Compound & System & Method & Remark & Hf 4f7/2 chemical shift referenced to the substrate's own Hf 4f7/2 line [eV] \\
\hline
hydroxylated m-HfO2(-111) with 2.3 terminal OH, 2.3 bridging OH and 2.3 H2O per nm² & surface Hf atom (bonded to 6 O, and to O of the adsorbate; 2.0 Å below the adsorbate-free surface's top heavy atom) beside intact adsorbed MeOH, coverage 0.76 per nm² & PBEsol ΔSCF on r2SCAN+rVV10 geometries & its lab check passed, but had no case like this; less sure for a transition metal in a compound & 0.26 \\